Calculations on CaGaP(101) (Pnma) with r2SCAN+rVV10 yield a work function φ of 3.07 eV.
With r²SCAN, we obtain for LiCr$_2$B$_6$ (P6/mmm) a highest magnetic moment on any atom of 2.02 Bohr magnetons, a J$_s$ of 0.00 T, a magnitude of the spin polarisation of the Fermi-level density of states of 0.00 % and an energy by which FM order is favored over the best competing order of -203 meV per magnetic atom.
With r²SCAN, we obtain for interstitial sulfur in HfNb$_3$C$_4$ (Pm$\bar{3}$m) a S-induced change in net cell magnetic moment (one atom added) of 0.00 Bohr magnetons.
Calculations on Al$_2$SeO$_6$ (Pnnm) with r2SCAN+rVV10 yield a shear modulus μ of 120 GPa and a Young modulus of 295 GPa.
Calculations on Ba$_3$AlAs$_3$ (Cmce) with r²SCAN yield a shear modulus μ of 20 GPa and a Young modulus of 50 GPa.
With B3LYP, we obtain for Cd$_{11}$Pt(CN$_2$)$_{12}$ (C2/m) a ρ of 4.84 g/cm^3 and an E$_{hull}$ (compound itself excluded from the hull) of 187 meV atom⁻¹.
With RPBE, we obtain for As$_3$Te$_4$(0001) (R$\bar{3}$m) a RPBE-calculated adsorption energy E$_{ads}$ for CO of -0.01 eV.
With a model fitted to full electron-phonon transport (PBEsol, on bands fitted to HSE06's), we obtain for BeAl$_2$SiN$_4$ (I$\bar{4}$2m) (carriers: electrons) a maximum n-type power factor (direction-averaged, from a model fitted to full matrix elements) of 22 μW/(cm K²).
Calculations on the (331) surface of Sc2RuAg (Fm-3m) with r2SCAN+rVV10 yield a work function φ of 3.66 eV.
Calculations on spinel MgIn2O4 (Fd-3m) with r²SCAN yield a ρ of 5.91 g/cm^3, an E$_{hull}$ (compound itself excluded from the hull) of 41 meV atom⁻¹ and an energy of cohesion of 4.67 eV per atom.
Calculations on CaRh (Cmcm) with r²SCAN yield a minimum swap energy ΔE$_{swap}$ over pairs of unlike atoms of 1.44 eV.
Calculations on Mg$_7$NiMo$_{16}$O$_{32}$ (C2) with r2SCAN+U yield a bulk modulus B$_0$ of 159 GPa.
Calculations on scheelite ThGeO$_4$(001) with r²SCAN yield an ionisation energy of 7.02 eV.
Calculations on ZnNiO$_2$ (R$\bar{3}$m) with r2SCAN+U yield an equilibrium crystal shape (ECS) elongation of 1, a flatness of the equilibrium crystal habit of 1.001, a fractional area of the dominant set of symmetry-equivalent faces on the Wulff polyhedron of 100 %, an average surface energy γ$_{avg}$ of the Wulff particle of 0.98 J m-2, a formation energy of a 5 nm nanoparticle of -1.325 eV per atom and a sphericity of the equilibrium crystal shape of 0.81.
Calculations on Na$_5$Y$_4$Si$_4$O$_{16}$F (I$\bar{4}$) with PBEsol, at the ground state's structure yield an estimated energy of the trivalent cerium 5d state below the bottom of the conduction band of 0.13 eV.
With r²SCAN, we obtain for ordered In$_{0.5}$Al$_{0.5}$N(100) (Pna2$_1$) a depth of the conduction band minimum below the vacuum level in semilocal DFT of 3.80 eV.